Compound; Symmetry; Case; Method; Mean density of states in a window of roughly ±0.4 eV centred on EF [states/eV per atom]
hexagonal Ca2Cu3Ge; P63/mmc, No. 194; Ga replacing Ge (Ga_Ge), substituted fraction x = 1/6; r2SCAN+D3(BJ)-ATM; 0.377
tetragonal Rh2AgSi; P4/mmm, No. 123; Ga replacing Si (Ga_Si), substituted fraction x = 1/8; HISS; 0.324